{"compound": "HfO₂", "space_group": "Pca2₁", "system": "defect pair of Al on the Hf site and an interstitial H atom (Al_Hf–Hᵢ), charge -1, spin 1/2, about C1 symmetry, nucleus: Hf with 7 O at 2.04 to 2.26 Å, 3.22 Å from the atom with the most spin", "method": "HSE06 hybrid DFT", "remark": "hardly checked against measurements for such a metal; this charge is never the stable one; the electron may be partly the host's own; the orbital term is left out, and may be large; the isotropic part lacks core polarization", "smallest-magnitude principal value of the ¹⁷⁷Hf hyperfine tensor [MHz]": -5.79, "hafnium-177 hyperfine interaction tensor eigenvalue with the middle absolute value [MHz]": -9.41, "principal component of A(¹⁷⁷Hf) with the largest absolute value [MHz]": 16.6}